Computed values

r2SCAN+rVV10 run on α-cristobalite SiO2(101) with 4.9 single silanols per nm², band of the Si-O stretch of OH bonded to Si (mixed with the motion of the slab's own bonds; the lower in wavenumber of 2 such; one mode per cell) at the reacting site before the step O-HfCl3* + H2O2 → O-HfCl2(OOH)* + HCl (earlier: HfCl4 binds at O-H and loses Cl as HCl), 1.6 nm² cell (remark: not checked against measurements) finished: IR intensity per cell from the dynamic dipole normal to the surface = 30 km/mol
GGA-PBEsol run on Ir(111) (clean), band of the in-plane vibration of H bonded to three Ir (the higher in wavenumber of 2 such; one mode per cell) at the reacting site after the step SiHMe3 → SiMe3* + H*, in-plane cell area of 1.0 nm² (remark: not checked against measurements; the product may have lower forms) finished: IR intensity per cell from the dynamic dipole normal to the surface = 0.0 km/mol
r2SCAN+rVV10 run on a-HfO2 surface at a coverage of 6.7 OH/nm², band of the bend of OH bonded to two Hf (mixed with the Hf-O stretch of OH bonded to two Hf; the 4th highest in wavenumber of 4 such; one mode per cell) at the reacting site after the step O-H* + HfCl4 → O-HfCl3* + HCl, in-plane cell area of 1.2 nm² (remark: not checked against measurements; one small patch, and a learned potential made the glass; the product may have lower forms) finished: IR intensity per cell from the dynamic dipole normal to the surface = 16 km/mol
GGA-PBEsol run on a-InGaZnO4 surface at a coverage of 6.9 OH/nm², band of the skeletal bend at OH bonded to Ga and In (mixed with the skeletal bend at C bonded to three C and N; In-O stretch of OH bonded to Ga and In; one mode per cell) at the reacting site before the step O-H* + O-SiH2(NHtBu)* → (O)2SiH2* + tBuNH2 (earlier: SiH2(NHtBu)2 binds at O-H and loses NHtBu as tBuNH2), in-plane cell area of 1.2 nm² (remark: not checked against measurements; one small patch, and a learned potential made the glass; less sure, as it couples to atoms that were held) finished: IR intensity per cell from the dynamic dipole normal to the surface = 0.0 km/mol